r2SCAN meta-GGA gives SbSn₂Sr₅ (I4/mcm) an electron population outside the atomic regions per formula unit of 0.35. r2SCAN meta-GGA predicts that Ba₃Ge₄Sr₃ (Amm2) has an electron population outside the atomic regions per formula unit of 0.21.